Calculated properties

Q: What does harmonic transition-state theory on rev-vdW-DF2 give for the dissociation of adsorbed CH<sub>2</sub>CHCHCH<sub>2</sub>O into adsorbed CH<sub>2</sub>CHCCH<sub>2</sub>O and H on Ru(10-11) (remark: this method missed its lab check on barriers)?
A: The log10 of the forward rate constant in s⁻¹ at 200 °C is 12.4, the log10 of the forward rate constant in s⁻¹ at 300 °C is 12.6, the log10 of the forward rate constant in s⁻¹ at 400 °C is 12.7 and the log10 of the backward rate constant in site⁻¹ s⁻¹ at 300 °C and unit coverages is 7.6.

Task: estimate the harmonic transition-state theory on RPBE//rev-vdW-DF2 result for the dissociation of adsorbed BH<sub>2</sub> into adsorbed BH and H on Rh(211).
Answer: log10 of the forward rate constant in s⁻¹ at 200 °C 12.8, log10 of the forward rate constant in s⁻¹ at 300 °C 12.9, log10 of the forward rate constant in s⁻¹ at 400 °C 12.9 and log10 of the backward rate constant in site⁻¹ s⁻¹ at 300 °C and unit coverages 9.5

Q: What does harmonic transition-state theory on rev-vdW-DF2 give for the bimolecular surface reaction of MoO<sub>2</sub>F<sub>2</sub> and AlH<sub>3</sub> adsorbates to AlH<sub>3</sub>F and MoO<sub>2</sub>F adsorbates on the (110) face of molybdenum (remark: this method missed its lab check on barriers; a much lower path may exist; DFT didn't follow the whole path; a reactant or product has no intact minimum)?
A: The common logarithm of the rate constant of the forward reaction in s⁻¹ per site, at 200 °C and unit coverages is -0.3, the common logarithm of the rate constant of the forward reaction in s⁻¹ per site, at 300 °C and unit coverages is 1.9 and the common logarithm of the rate constant of the forward reaction in s⁻¹ per site, at 400 °C and unit coverages is 3.4.

Q: What does harmonic transition-state theory on optB88-vdW//rev-vdW-DF2 give for IrF* dissociation to Ir* and F* on Ir(211) at a preadsorbed B coverage of 16.4 nm⁻² (cell cross-section 1.09 nm^2) (remark: the same calculation in rev-vdW-DF2 missed its lab check on clean surfaces' barriers; the saddle has no imaginary mode on a rigid slab; the surface itself rearranges)?
A: The log10 of the forward rate constant in s⁻¹ at 200 °C is 7.4, the log10 of the forward rate constant in s⁻¹ at 300 °C is 8.2 and the log10 of the forward rate constant in s⁻¹ at 400 °C is 8.7.

Q: What does harmonic transition-state theory on RPBE//rev-vdW-DF2 give for the reaction Ti(CH3)(Cp)* → Ti(CH3)* + (Cp)* on Si-terminated C54-TiSi2(111)?
A: The log10 of the forward rate constant in s⁻¹ at 200 °C is 1.1, the log10 of the forward rate constant in s⁻¹ at 300 °C is 3.4 and the log10 of the forward rate constant in s⁻¹ at 400 °C is 5.1.